DFT results

| Crystal | Case | Method | Remark | E_bind of Br (isolated-atom reference, positive = stable against loss of the atom), same charge 0 with and without the atom [eV] |
|---|---|---|---|---|
| As dangling bond (backed by one As, one Ga and one In) with added Br near the interface of Al₂O₃ on As-terminated In₀.₅Ga₀.₅As(001) | 0.9 Å into the In0.5Ga0.5As from interface 1, the upper As-terminated (001) face of In0.5Ga0.5As against Al2O3 | r²SCAN | one site in one model; the carrier is trapped on other atoms nearby; the site was built around H, so may be tight; a lower structure may be missing; the passivant also bonds to other atoms; not checked against measurements | 2.16 |